First-principles data

## Al3Sc2 (Fdd2)
r2SCAN meta-GGA results
ΔEf: -0.45 eV/atom

## C5Fe11Mo6 (C2/m)
r2SCAN meta-GGA results
ΔEf: 0.06 eV/atom

## CuHf2Si4 (Cmcm)
r²SCAN+rVV10 results
ΔEf: -0.55 eV/atom

## K2Ce2S5 (Cmce)
r²SCAN+rVV10 results
ΔEf: -1.90 eV/atom